{"formula": "the reaction CH3F* → CH3* + F* on Co(0001)", "xc": "rev-vdW-DF2", "remark": "the barrier may be too low, as DFT didn't follow the whole path", "stretched C-F bond length in the TS geometry (bond breaking) [Å]": 2.05, "absolute value of the transition-state imaginary frequency, frozen slab [1/cm]": 318, "net charge on the adsorbate at the saddle point (Bader partitioning) [e]": -0.42, "E_ZPE(TS) − E_ZPE(IS) [eV]": -0.13}